Calculated properties

| Formula | System | Functional | Remark | Result |
|---|---|---|---|---|
| freestanding Hf0.5Zr0.5O2 membrane with (110) faces and 8 cation layers, derived from the tetragonal P42/nmc polymorph | Miller indices referred to a 3.6 × 3.6 × 5.2 Å cell, alternating Hf and Zr planes, 2 H2O adsorbed per 26 Å² cell on each surface | r2SCAN+rVV10 | the same calculation in HSE06 missed its lab check; it may have no barrier to the lower form; sensitive to the arrangement of H; only metastable; the k-mesh can miss a band edge | average bulk-referenced IP of the two surfaces 6.03 eV |
| substrate-free ZrO2 film with a thickness of 6 cation layers, cut parallel to the (010) plane of the polar Pca21 crystal | polar axis along c, under +3% biaxial strain, clean surfaces | r2SCAN+rVV10 | the same calculation in HSE06 missed its lab check; it may have no barrier to the lower form; only metastable; the k-mesh can miss a band edge | average bulk-referenced IP of the two surfaces 7.87 eV |
| substrate-free HfO2 film with a thickness of 6 cation layers, cut parallel to the (100) plane of the polar Pca21 crystal | polarization along c, H2O adsorbed on both sides, 3 per side per 25 Å² surface cell | HSE06 on r2SCAN+rVV10 geometries | this method missed its lab check; some molecules are loosely bound and turn easily; sensitive to the arrangement of H; the k-mesh can miss a band edge | bulk-based ionization potential (IP) of the surface with higher E_vac 7.20 eV; bulk-based ionization potential (IP) of the surface with lower E_vac 7.17 eV |